First-principles data

Cu2BaO3 (Cmmm) | r²SCAN | bulk over shear modulus 2.15 | longitudinal sound speed 5.24 km/s | transverse sound speed 2.81 km/s | mean sound speed 3.14 km/s | Debye temperature 379 K | minimum lattice thermal conductivity 1.0 W/(m K)
SnCa2SrBr8 (P2/m) | r2SCAN+rVV10 shifted to the HSE06 gap | refractive index at 589 nm (at 45° from a) 1.96 | refractive index at 589 nm (at 45° from c) 1.97 | refractive index at 589 nm (along b) 1.99
CaMnFeGe2 (I-4m2) | r²SCAN | volume 18.0 Å³ per atom
Pt2NiCa (R-3m) | r²SCAN | formation energy -0.70 eV per atom